{"formula": "N dangling bond (backed by three Ga) near the interface of SiO2 on GaN(1-100)", "case": "0.9 angstroms inside the GaN from interface 2", "xc": "TASK", "remark": "one site in one model; the same calculation in HSE06 failed its lab check on Si and SiC", "thermodynamic charge transition level ε(0/-1) referenced to the GaN valence band maximum [eV]": 0.90}
{"formula": "oxygen vacancy near the Al2O3/GaN(0001) interface", "case": "Al2O3/GaN interface #2 (N-polar, (000-1)), 3.8 Å on the amorphous Al2O3 side, bonded to 4 Al", "xc": "HISS", "remark": "one site in one model; the glass itself may hold the carrier; not converged with the cell's size; a lower structure may be missing; the same calculation in HSE06 missed its lab check", "thermodynamic charge transition level ε(+2/0) referenced to the GaN valence band maximum [eV]": 3.92}